RPBE//rev-vdW-DF2 predicts that H-precovered Mo(110) (4.6 H per nm²) with adsorbed Mo(PF3)6 (in-plane cell area 1.75 nm²) (remark: the same calculation in rev-vdW-DF2 missed its lab check on clean surfaces; a ligand is bound by another atom than usual; it binds differently on the clean surface) has a change in adsorption energy from the clean surface (positive if weaker) of 0.30 eV.